compound & system & theory & remark & defect level E(+1/0) − E$_{v}$, hydrostatic strain with ΔV/V₀ = -1.5% [eV] & defect level E(+1/0) − E$_{v}$, hydrostatic strain with ΔV/V₀ = +1.5% [eV] & ε(+1/0) − E$_{VBM}$ at +2% (001) biaxial strain, lowest-energy orientation [eV] & (+1/0) charge transition level above the VBM at -1% strain under uniaxial stress along [110], most favorable defect orientation [eV] & (+1/0) charge transition level above the VBM at +1% strain under uniaxial stress along [110], most favorable defect orientation [eV] \\
\hline
3C-SiC & defect pair of a missing carbon atom and phosphorus replacing silicon ($\mathrm{v_{C}}$–$\mathrm{P_{Si}}$), charge-state-specific ground-state geometry & HSE06 & not checked against measurements & 2.107 & 2.103 & 1.879 & 1.952 & 2.065 \\